Simulation summary

BaFe2H6 (P6/mmm) was studied in r2SCAN meta-GGA, where its Ba 5p electron count per atom (filled states) equals 6.0, its barium 5p band centre (filled states only, Fermi level at zero) equals -13.32 eV, its Fe 3d electron count per atom (filled states) equals 6.7, its iron 3d band centre (filled states only, Fermi level at zero) equals -2.76 eV, its H 1s electron count per atom (filled states) equals 1.3 and its hydrogen 1s band centre (filled states only, Fermi level at zero) equals -5.13 eV.
Within r2SCAN+rVV10, orthorhombic Ba-Au-Bi compound Ba₂Au₅Bi₃ (Ibam) is found to have a Ba 5p electron count per atom (filled states) of 6.0, a barium 5p band centre (filled states only, Fermi level at zero) of -13.93 eV, an Au 5d electron count per atom (filled states) of 9.8, a gold 5d band centre (filled states only, Fermi level at zero) of -4.46 eV, a Bi 6s electron count per atom (filled states) of 1.9 and a bismuth 6s band centre (filled states only, Fermi level at zero) of -11.15 eV.
orthorhombic Hf-Pd-Ag compound HfPdAg (Cmcm) was studied in r2SCAN meta-GGA, where its Hf 5d electron count per atom (filled states) equals 3.0, its hafnium 5d band centre (filled states only, Fermi level at zero) equals -2.71 eV, its Pd 4d electron count per atom (filled states) equals 9.2, its palladium 4d band centre (filled states only, Fermi level at zero) equals -3.61 eV, its Ag 4d electron count per atom (filled states) equals 9.7 and its silver 4d band centre (filled states only, Fermi level at zero) equals -5.58 eV.
Within r2SCAN+rVV10, SnO2Se2Cl8 (C2/c) is found to have a Sn 5s electron count per atom (filled states) of 0.9, a VBM-referenced center of mass of the occupied Sn 5s partial DOS of -7.72 eV, a Sn 5p electron count per atom (filled states) of 1.0, a VBM-referenced center of mass of the occupied Sn 5p partial DOS of -3.32 eV, an O 2p electron count per atom (filled states) of 4.8 and a VBM-referenced center of mass of the occupied O 2p partial DOS of -2.94 eV.
Within r2SCAN meta-GGA, monoclinic Zr-Pt-Zn compound ZrPtZn₃ (P2₁/m) is found to have a Zr 4d electron count per atom (filled states) of 3.5, a zirconium 4d band centre (filled states only, Fermi level at zero) of -2.11 eV, a Pt 5d electron count per atom (filled states) of 9.2, a platinum 5d band centre (filled states only, Fermi level at zero) of -3.61 eV, a Zn 3d electron count per atom (filled states) of 9.9 and a zinc 3d band centre (filled states only, Fermi level at zero) of -7.53 eV.
Within r2SCAN meta-GGA, rhombohedral copper selenide Cu₃Se₈ (R3̄) is found to have a Cu 3d electron count per atom (filled states) of 9.6, a copper 3d band centre (filled states only, Fermi level at zero) of -2.95 eV, a Se 4p electron count per atom (filled states) of 4.3 and a selenium 4p band centre (filled states only, Fermi level at zero) of -3.47 eV.
Within r2SCAN+rVV10, monoclinic C₃H₅KO₄ (P2₁/c) is found to have an O 2p electron count per atom (filled states) of 4.8 and a VBM-referenced center of mass of the occupied O 2p partial DOS of -2.89 eV.
monoclinic Na₂MoO₂F₄ (P2₁/c) was studied in r2SCAN meta-GGA, where its Mo 4d electron count per atom (filled states) equals 3.2, its VBM-referenced center of mass of the occupied Mo 4d partial DOS equals -3.80 eV, its O 2p electron count per atom (filled states) equals 4.6, its VBM-referenced center of mass of the occupied O 2p partial DOS equals -1.65 eV, its F 2p electron count per atom (filled states) equals 5.6 and its VBM-referenced center of mass of the occupied F 2p partial DOS equals -2.54 eV.